Calculated properties

an individual Ru adatom on Cu(100) in the presence of 0.25 ML of coadsorbed C was studied in RPBE (remark: not checked against measurements; the adatom is metastable, as it's lower once it enters or rearranges the surface; the added element's arrangement is assumed), where its hopping diffusion barrier E_hop along the lowest-barrier direction equals 0.366 eV.